We ran r2SCAN+rVV10 on P-3m1 Ag2F(10-10) on P63mc MoN(10-10) and found that its work of separation W_sep is 2.80 J/m², its minimum interfacial distance is 2.13 Å and its contact potential difference (CPD) is 0.644 eV.
When Pm-3m SrTiO3(110) on F-43m ZnSe(110) is calculated with r2SCAN+rVV10, the work of separation W_sep is 1.07 J/m², the minimum interfacial distance is 2.00 Å and the dipole-induced potential shift at the interface is -1.70 eV.